Simulation summary

| Formula | Space group | Case | experiment | Functional | Calculated E_gap [eV] |
|---|---|---|---|---|---|
| tetragonal In4AlSb5 | I-4m2 | - | - | HSE06 | 0.6 |
| rhombohedral SnGe3Si6 | R3m | -1.2% biaxial strain in the (0001) plane | - | LDA | 0.0 |
| tetragonal Nb2FePtSn2 | I-42d | - | - | PBEsol+DMFT | 0.5 |
| tetragonal Ti4HfC4 | I4/m | - | - | LDA | 0.0 |
| HfAl5 | Cmmm | - | - | WC+SOC | 0.0 |
| trigonal HfTi2SnC4 | P3m1 | - | - | EV93 | 1.0 |
| orthorhombic Ti2MoAu | Ama2 | - | - | r2SCAN | 0.0 |
| orthorhombic In5P4Sb | Imm2 | - | - | PBEsol | 0.0 |
| tetragonal Ga4Al2Sb3As3 | P-4m2 | - | - | GW (G0W0 from r2SCAN) | 1.1 |
| monoclinic Ga2Te3 (gallium(III) telluride) | Cm | - | Ga2Te3 (sphalerite, F-43m): band gap 1.35 eV (298 K) | HSE06 | 0.9 |
| tetragonal TiSi2C3 | I-4m2 | +1.5% uniaxial strain along [001], other dimensions held | - | HSE06 | 1.6 |
| tetragonal Mg2SSe | I-42d | - | - | HSE06 | 4.0 |
| La2RuCuC | P4/mmm | - | - | HISS | 0.0 |
| tetragonal Fr2MoOCl5 | I4mm | - | - | PBEsol+U | 2.5 |
| tetragonal Cs2Na2Mg4SbAs3 | I4mm | - | - | HSE06 | 1.5 |
| orthorhombic La2TeSeF2 | Amm2 | - | - | TASK | 1.8 |